We ran DFT-r2SCAN on Ca2GaPaO6 (P21/c) and found that its formation energy is -3.18 eV per atom.

We ran r2SCAN+rVV10 on Ag2HgBr4 (Fd-3m) and found that its formation energy is -0.46 eV per atom.

When Pd₈Sb₃ (R3̄c, #167) is calculated with DFT-r2SCAN, the formation energy is -0.45 eV per atom.

When ordered GaSb₀.₂₅As₀.₇₅ (Pmc2₁, #26) is calculated with r2SCAN+rVV10, the formation energy is -0.36 eV per atom.

When delafossite CuInO₂ (R3̄m, #166) is calculated with r2SCAN+rVV10, the formation energy is -1.36 eV per atom.

We ran r2SCAN+rVV10 on CsTl2TaTe4 (I-42m) and found that its formation energy is -0.58 eV per atom.

When CSeTeTh₂ (P3m1, #156) is calculated with r2SCAN+D4, the formation energy is -0.98 eV per atom.

When Cs₂Cu₂Se₄Ti (P4₂/mcm, #132) is calculated with DFT-r2SCAN, the formation energy is -1.14 eV per atom.

We ran r2SCAN+rVV10 on CsF₂Tl (P2₁/m, #11) and found that its formation energy is -2.38 eV per atom.

We ran HSE06+D3 on I₄MgSn (C2/m, #12) and found that its formation energy is -0.85 eV per atom.

When LaCo2As2 (I4/mmm) is calculated with DFT-r2SCAN, the formation energy is -0.76 eV per atom.

We ran DFT-r2SCAN on GeHgMgS₄ (I4̄, #82) and found that its formation energy is -0.69 eV per atom.